Calculated properties

GAM gives Co$_4$CuSe$_8$ in F-43m, #216 ((111) plane strained biaxially by -1%) a volume per atom of 20 A^3/atom.

DFT (r2SCAN) gives KPuCO$_5$ in P6$_3$/mmc, #194 a net magnetization of 0.4 μ_B/atom.

r²SCAN+rVV10 predicts that LaRh2Ga2 in P4/nmm has a volume per atom of 19 A^3/atom.

DFT (r2SCAN) gives SrLaZn2Si2 in Pmma a near-Fermi-level density of states (DOS, window half-width ≈ 0.4 eV) of 0.464 states/eV per atom and an energy difference ΔE with respect to the P-3m1 ordered configuration of 23.06 meV per atom.